compound; space group; system; functional; remark; binding energy (positive if they attract) [eV]
Cu; #225; pair of boron interstitials, supercell: 108 sites, separation: 4.29 Å, shared host neighbors: none, Cu neighbors of each B: 6; r2SCAN meta-GGA; "not checked against measurements; the lone B has another site of nearly the same energy; the interaction reaches far, so further shells and periodic images may matter; may not be converged with the k-mesh"; 0.079